Computed values

DFT-HSE06 run on MgMnSi (P4/nmm), (100) surface, 7.6 Å film (remark: doubtful: it includes the strain energy of another functional's geometry) finished: surface energy per unit area = 1.2 J m-2
SevenNet-0 (machine-learned potential) run on CsHg2GaSe4 (I222), (001) surface, 13.7 Å film finished: surface energy per unit area = 0.1 J m-2
DFT-r2SCAN run on In2GaAl2Sb5 (I-4m2), (100) surface, 8.9 Å film finished: surface energy per unit area = 0.5 J m-2
DFT-r2SCAN run on (10-10) Sc3AsS2 surface (P-3m1), 9.6-Å-thick slab finished: surface energy per unit area = 1.3 J m-2
r²SCAN+D3(BJ)+SOC run on (010) AlGa2As3 surface (Cc), 6.9-Å-thick slab (remark: doubtful: it includes the strain energy of another functional's geometry) finished: surface energy per unit area = 0.8 J m-2
DFT-HSE06 run on Ta4Nb5Rh (P4/mmm), (101) surface, 9.6 Å film (remark: doubtful: it includes the strain energy of another functional's geometry) finished: surface energy per unit area = 2.7 J m-2
MS1 run on (11-20) TiZr2HfN4 surface (P3m1), 6.2-Å-thick slab (remark: doubtful: it includes the strain energy of another functional's geometry) finished: surface energy per unit area = 2.4 J m-2
DFT-r2SCAN run on (101) AgZr4 surface (I4/m), 3.6-Å-thick slab (remark: doubtful: it includes the strain energy of another functional's geometry) finished: surface energy per unit area = 1.8 J m-2
DFT-HSE06 run on NaPdTl2F6 (I4/mmm), (100) surface, 5.9 Å film (remark: doubtful: it includes the strain energy of another functional's geometry) finished: surface energy per unit area = 0.3 J m-2
DFT-PBEsol run on (11-20) PtIrBaO6 surface (P312), 10.6-Å-thick slab finished: surface energy per unit area = 1.0 J m-2
DFT-r2SCAN run on (100) Nb4TaSi3 surface (I4/mcm), 10.0-Å-thick slab finished: surface energy per unit area = 2.7 J m-2
DFT-HSE06 run on (110) Co2La4Mg3 surface (P2/m), 13.2-Å-thick slab (remark: doubtful: it includes the strain energy of another functional's geometry) finished: surface energy per unit area = 0.8 J m-2
r²SCAN+rVV10 run on (001) Sn6Co4Y surface (I-42m), 4.6-Å-thick slab (remark: doubtful: it includes the strain energy of another functional's geometry) finished: surface energy per unit area = 1.4 J m-2
MACE-MPA-0 (machine-learned potential) run on ferruccite (sodium fluoroborate), (100) surface, 10.2-Å-thick slab finished: surface energy per unit area = 0.2 J m-2
DFT-r2SCAN run on (110) β-cristobalite-type germania surface (I-42d), 5.4-Å-thick slab finished: surface energy per unit area = 1.6 J m-2
PET-MAD-S 1.6 (machine-learned potential) run on TaW3Mo4 (Immm), (010) surface, 8.9 Å film finished: surface energy per unit area = 3.1 J m-2